{"compound": "ordered PbS0.375Se0.375Te0.25", "space_group": "Pm, monoclinic", "system": "aluminum substitutional on lead (AlPb) (site 1 of 8), 1 out of 16", "method": "PET-OMAD-S (machine-learned potential)", "substitution energy E_sub [eV]": -0.1}
{"compound": "rubidium platinum arsenide (Rb4PtAs2)", "space_group": "R-3m, rhombohedral", "system": "phosphorus substitutional on arsenic (PAs), 1 out of 8", "method": "DFT-HSE06", "substitution energy E_sub [eV]": 0.2}